La₂FeCuN (P4/mmm) | r2SCAN | mean Bader basin volume (La) 22.8 Å³ | mean Bader basin volume (Fe) 17.6 Å³ | mean Bader basin volume (Cu) 25.4 Å³ | mean Bader basin volume (N) 12.4 Å³
Sr2YCu2GaO7 (Ima2) | r2SCAN | mean Bader basin volume (Sr) 16.4 Å³ | mean Bader basin volume (Y) 11.8 Å³ | mean Bader basin volume (Cu) 9.7 Å³ | mean Bader basin volume (Ga) 9.7 Å³ | mean Bader basin volume (O) 13.5 Å³